Calculated properties

MgCd2Hg2S5 in I-4m2, (100) surface, 4.1 Å film by r2SCAN+D4 -> ionisation energy 6.03 eV
Sn2HfS3Se3, isolated sheet by HISS (remark: doubtful) -> ionisation energy 6.92 eV
(100) NbK2RbO4 surface in I-42m, 5.9 Å film by hybrid DFT (HSE06) -> ionisation energy 5.41 eV
(0001) corundum-type Ga2O3 surface, 6.7 Å film by DFT-PBEsol -> ionisation energy 7.21 eV
(11-20) IrLiRb2H6 surface in P-3m1, 11.8 Å film by DFT (r2SCAN) -> ionisation energy 4.14 eV
(11-20) Ca3STe2 surface in P-3m1, 8.6 Å film by hybrid DFT (HSE06) -> ionisation energy 4.96 eV
(11-20) ZnCd3S3Te surface in P3m1, 10.3 Å film by DFT-PBEsol -> ionisation energy 5.36 eV
(100) Al2BAs3 surface in I-4m2, 9.4 Å film by hybrid DFT (HSE06) -> ionisation energy 5.09 eV
BaSr4O5 in C2/m, (010) surface, 5.5 Å film by HISS -> ionisation energy 3.85 eV
GaAl3N2P2 in P3m1, (11-20) surface, 8.7 Å film by DFT-PBEsol -> ionisation energy 5.12 eV
(010) PdCs2S2 surface in Immm, 18.4 Å film by HSE12s -> ionisation energy 4.41 eV
ZrTl4Se4 in C2/m, isolated sheet, 1 layer by hybrid DFT (HSE06) -> ionisation energy 4.90 eV
(101) α-cristobalite GeO2 surface in P4_12_12, 12.3 Å film by SCAN+rVV10 -> ionisation energy 8.81 eV
(010) ordered Mg0.25Cd0.75Te surface in Cm, 9.2 Å film by DFT-PBEsol -> ionisation energy 5.55 eV
TlGeF2Br in P2_1/m, isolated sheet, 3 layers by HISS+SOC -> ionisation energy 6.67 eV
(010) ZnCd2PbSe4 surface in Cm, 8.5 Å film by DFT-PBEsol -> ionisation energy 5.29 eV
BaHAt in P4/nmm, (100) surface, 11.8 Å film by DFT (r2SCAN) -> ionisation energy 4.75 eV
(100) Ga2CuAsTe2 surface in I-4m2, 4.2 Å film by MS0 -> ionisation energy 4.17 eV
(010) Pb5SSe2Te2 surface in I4mm, 9.3 Å film by DFT-PBEsol -> ionisation energy 4.47 eV
InSbSe2 in R-3m, (10-10) surface, 9.6 Å film by HSE12s -> ionisation energy 4.46 eV
(11-20) CuKTe surface in P6_3/mmc, 4.4 Å film by DFT-PBEsol -> ionisation energy 3.98 eV
(100) ordered InP0.25As0.75 surface in Pmn2_1, 4.3 Å film by HISS -> ionisation energy 5.83 eV
(001) HfCdF6 surface in Fm-3m, 8.4 Å film by hybrid DFT (HSE06) -> ionisation energy 11.44 eV
(11-20) TlBaSb surface in P6_3mc, 9.7 Å film by PBEsol+D3 -> ionisation energy 3.48 eV
(001) ZnNaKSe2 surface in C2/c, 5.4 Å film by HSE12s -> ionisation energy 5.18 eV
ScSe2, (001) film, about 10 Å thick by DFT (r2SCAN) -> ionisation energy 5.41 eV
Na2ZrTeO6 in R-3, (11-20) surface, 8.3 Å film by OFR2 -> ionisation energy 6.27 eV
IrMnCl6 in C2, isolated sheet, 1 layer by rev-vdW-DF2 -> ionisation energy 6.33 eV
(110) RhAsS surface in P2_13, 4.1 Å film by hybrid DFT (HSE06) -> ionisation energy 5.54 eV
(010) Al2GaB2N5 surface in Imm2, 21.4 Å film by mTASK -> ionisation energy 3.54 eV
Zr3S2Se4 in C2/m, isolated sheet, 3 layers by DFT (LDA) -> ionisation energy 5.94 eV
NdB3O6 in C2/c, (100) surface, 7.9 Å film by DFT-PBEsol -> ionisation energy 5.38 eV